Simulation summary

* Y5SiS4 (space group I4/m): r²SCAN formation energy -2.05 eV per atom
* cubic O4 Th1 Zr1 (space group No. 227): r²SCAN formation energy -3.86 eV per atom
* monoclinic Ag2 Cd1 Ge1 Se2 Te2 (space group No. 5): r2SCANh formation energy -0.32 eV per atom
* cubic Ga1 Hf1 Ru2 (space group No. 225): r²SCAN formation energy -0.64 eV per atom